Calculated properties

formula, space group, theory, remark, highest optical phonon frequency at Γ [cm-1]
indium scandium nitride (In2ScN3), "P-3m1, #164", MACE-MPA-0 (machine-learned potential), without LO-TO splitting, 535
RuRhAl2 intermetallic, "P4/mmm, #123", MACE-MPA-0 (machine-learned potential), without LO-TO splitting, 327